DFT results

WC run on In2 Rb1 (space group Imma, No. 74) finished: D(E) averaged from about 0.2 eV below to about 0.2 eV above EF = 0.671 states/eV per atom